DFT results

Q: What does r2SCAN+rVV10 give for Ba1 Hf2 O6 Sn1 in R3m?
A: The effective hole mass mh* along the direction of largest mass is 1.45 mₑ, the splitting between the top two valence bands at the VBM is 1.08 eV, the minimum interband spacing to the next-higher band over near-edge electron states is 0.00 eV, the minimum VB1–VB2 splitting over states near the VBM is 0.98 eV, the averaged effective mass of the heavier carrier type (electron or hole) is 1.23 mₑ and the ratio of the larger to the smaller of the average electron and hole effective masses is 1.51.

Q: What does r2SCAN+rVV10 give for 1T-HfS2?
A: The effective hole mass mh* along the direction of largest mass is 2.61 mₑ, the splitting between the top two valence bands at the VBM is 0.37 eV, the minimum interband spacing to the next-higher band over near-edge electron states is 2.72 eV and the minimum VB1–VB2 splitting over states near the VBM is 0.09 eV.

Q: What does DFT-r2SCAN give for Cd1 I4 Sn1 in R-3m?
A: The effective hole mass mh* along the direction of largest mass is 1.42 mₑ, the splitting between the top two valence bands at the VBM is 0.12 eV, the minimum interband spacing to the next-higher band over near-edge electron states is 0.01 eV, the minimum VB1–VB2 splitting over states near the VBM is 0.00 eV and the r2SCAN mean in-plane electron effective mass me* is 0.45 mₑ.

Task: estimate the r2SCAN+rVV10 result for Na2MgSn in P63/mmc.
Answer: effective hole mass mh* along the direction of largest mass 12.96 mₑ, splitting between the top two valence bands at the VBM 0.00 eV, minimum interband spacing to the next-higher band over near-edge electron states 2.53 eV, minimum VB1–VB2 splitting over states near the VBM 0.00 eV, energy separation between the CBM and the opposite-spin conduction band edge 0.00 eV and depth of the highest opposite-spin valence state below the valence band maximum 0.00 eV